Calculated properties

1. NbVCo (space group Amm2): r2SCAN DOS at the Fermi level 0.86 per eV per atom
2. HfNbAl (space group Imma): r2SCAN average QTAIM charge of Hf 1.08 e, average QTAIM charge of Nb -0.63 e, average QTAIM charge of Al -0.45 e